DFT results

Q: What does GGA-PBEsol give for Ga3P2As (P3m1)?
A: The a-axis lattice constant is 3.896 angstrom and the c-axis length is 9.544 angstrom.

Task: estimate the GGA-PBE result for a hafnium dopant on a tantalum site in rhombohedral C2TaV (R-3m) (25% Hf).
Answer: a-axis lattice constant 3.089 angstrom, c-axis length 14.97 angstrom, average bond length at the dopant site (6 nearest neighbors) 2.240 angstrom and relative change in volume per atom 1.212 %

Q: What does GGA-PBEsol give for an aluminum dopant on a silicon site in alpha-SiZr (under -1.6% of biaxial strain in the (001) plane, 25% Al)?
A: The a-axis lattice constant is 6.837 angstrom, the b-axis length is 3.715 angstrom, the c-axis length is 5.417 angstrom, the average bond length at the dopant site (9 nearest neighbors) is 2.719 angstrom and the relative change in volume per atom is 1.885 %.

Q: What does r2SCAN meta-GGA give for an iron dopant on a titanium site in cubic HTi (Fm-3m) (1 in 16)?
A: The a-axis lattice constant is 4.155 angstrom, the average bond length at the dopant site (6 nearest neighbors) is 2.140 angstrom and the relative change in volume per atom is -1.755 %.

Task: estimate the GGA-PBEsol result for a germanium dopant on a nitrogen site (next to 4 Ga) in tetragonal AlGa2N3 (I-4m2) (1 in 15).
Answer: a-axis lattice constant 3.227 angstrom, c-axis length 13.41 angstrom, average bond length at the dopant site (4 nearest neighbors) 2.279 angstrom and relative change in volume per atom 5.240 %

Q: What does GGA-PBE give for trigonal GeN2Zn (P3m1)?
A: The a-axis lattice constant is 3.214 angstrom, the c-axis length is 5.358 angstrom, the crystal density is 5.752 g/cm3, the mean distance to the closest neighbouring atom is 1.899 angstrom and the shortest interatomic distance is 1.808 angstrom.

Q: What does rVV10 give for Sn substituting for Sb in hexagonal Ge2Sb2Te5 (P-3m1) (12.5% Sn)?
A: The a-axis lattice constant is 4.328 angstrom, the c-axis length is 17.44 angstrom, the average bond length at the dopant site (6 nearest neighbors) is 3.181 angstrom and the relative change in volume per atom is -0.563 %.

Q: What does GGA-PBEsol give for tetragonal HfO8Si2Zr (I-4m2)?
A: The a-axis lattice constant is 6.599 angstrom and the c-axis length is 5.972 angstrom.

Task: estimate the GGA-PBE result for In substituting for Hg in HgMnTe2 (P-4m2) (1 in 8).
Answer: a-axis lattice constant 4.591 angstrom, c-axis length 6.398 angstrom, average bond length at the dopant site (4 nearest neighbors) 2.891 angstrom and relative change in volume per atom 0.704 %

Q: What does DFT-LDA give for trigonal HfNW (P31m)?
A: The a-axis lattice constant is 5.234 angstrom and the c-axis length is 4.941 angstrom.

Q: What does GGA-PBE give for monoclinic Si4VW (C2/m)?
A: The a-axis lattice constant is 8.473 angstrom, the b-axis length is 3.198 angstrom, the c-axis length is 6.369 angstrom, the crystal density is 7.209 g/cm3, the mean distance to the closest neighbouring atom is 2.582 angstrom and the β (conventional cell) is 112.1 °.

Q: What does GGA-PBEsol give for AlBP2 (P-4m2)?
A: The a-axis lattice constant is 3.472 angstrom and the c-axis length is 5.222 angstrom.

Q: What does GGA-PBE give for a barium dopant on a strontium site in rhombohedral FeLaO6Sr2 (R-3) (1 in 6)?
A: The a-axis lattice constant is 5.960 angstrom, the c-axis length is 14.04 angstrom, the average bond length at the dopant site (6 nearest neighbors) is 2.832 angstrom and the relative change in volume per atom is 1.114 %.

Task: estimate the GGA-PBEsol result for rhombohedral AsGa2P (R3m).
Answer: a-axis lattice constant 3.923 angstrom and c-axis length 38.44 angstrom

Task: estimate the GGA-PBE result for a tin dopant on an indium site in orthorhombic AsBiGaIn (Pmm2) (12.5% Sn).
Answer: a-axis lattice constant 4.451 angstrom, b-axis length 4.466 angstrom, c-axis length 6.379 angstrom, average bond length at the dopant site (4 nearest neighbors) 2.828 angstrom and relative change in volume per atom 0.722 %

Task: estimate the PBE+D3(BJ) result for an iodine dopant on a tellurium site in tetradymite-type Sb2SeTe2 (1 in 14).
Answer: a-axis lattice constant 4.230 angstrom, c-axis length 28.99 angstrom, average bond length at the dopant site (3 nearest neighbors) 3.181 angstrom and relative change in volume per atom 1.071 %